Compound	Symmetry	System	Theory	Cell volume per atom [A^3/atom]
Al2In3P3Sb2	Imm2	under uniaxial strain of -1% in the [100] direction	MACE-MPA-0 (machine-learned potential)	27.4
AuCuNiSn	Ama2	-	PET-OMat-S (machine-learned potential)	15.4
lutetium oxyselenide (Lu2O2Se)	P-3m1	-	PBEsol	15.9
La3O7Pt2	I4/mmm	-	PBEsol	13.8